Computed values

crystal  symmetry  system  method  result
D022 TaNi3  I4/mmm, No. 139  (100) biaxial strain, ε∥ = +2.4%, ε⊥ = 0  PET-OMat-S (machine-learned potential)  lowest ω_opt(Γ) (< 0 if imaginary) 141.3 cm^-1
tetragonal W2ZnSi3  P4mm, No. 99  -  DFT (PBEsol)  electronic DOS in a window of about ±0.2 eV centered on the Fermi energy 0.623 states/eV per atom; Hill-averaged shear modulus GH 94.04 GPa; Young's modulus (Voigt–Reuss–Hill average) 245.1 GPa; elastic stiffness coefficient c11 260.1 GPa; elastic stiffness coefficient c12 224.8 GPa; elastic stiffness coefficient c13 127.8 GPa